Rb2HfCl4Br2 (space group C2/m) / PET-OMat-S (machine-learned potential) / incompressibility: 7 GPa
Al$_2$SeS (space group Cm, no. 8) / SCAN / directional harmonic mean hole mass ⟨1/m$_h$*⟩⁻¹: 0.509 m_e
Hf$_3$Te$_2$ (space group I4/mmm, no. 139) / LAK / D(E) averaged from about 0.2 eV below to about 0.2 eV above E$_F$: 0.362 states/eV per atom
TaCo$_7$ (space group Fm$\bar{3}$m, no. 225) / EAM (force field) / aggregate compressional wave velocity V$_P$: 5.156 km/s / transverse wave speed c$_T$ in a polycrystalline solid: 2.567 km/s / θ$_D$^el: 375.7 K
rhombohedral bismuth selenide, -1% uniaxial strain along [11-20] / r2SCAN+D3(BJ) / theoretical band gap: 0.64 eV; vs experiment: unstrained Bi2Se3 (tetradymite, R-3m): band gap = 0.27 eV (298 K)
MoMnCu6 (space group P-6m2) / MACE-MPA-0 (machine-learned potential) (remark: not the ground state) / min. optical phonon freq. at Γ (imag. as negative): 72.24 cm^-1
HfZrPtS$_6$ (space group P3m1, no. 156) / rev-vdW-DF2 / volume per atom: 21.0 Å³/atom
MoPtGe (space group Pnma, no. 62) / r2SCAN+SOC / D(E) averaged from about 0.4 eV below to about 0.4 eV above E$_F$: 0.671 states/eV per atom